ferroelectric Pca2_1 Hf₀.₅Zr₀.₅O₂(001) film sandwiched between O-terminated IrO₂(100) electrodes under short-circuit conditions, 8 cation planes thick, ordered alloy, rutile IrO2 strained to fit the film, abrupt single-domain model, polarization counted from cubic fluorite, with 1 O added for each outermost cation at its top interface, polarized toward the top interface, planes counted from the interface that the polarization points away from by r2SCAN+rVV10 (remark: not checked against measurements) => out-of-plane polar cation–anion displacement δ_z in cation plane 8 0.35 Å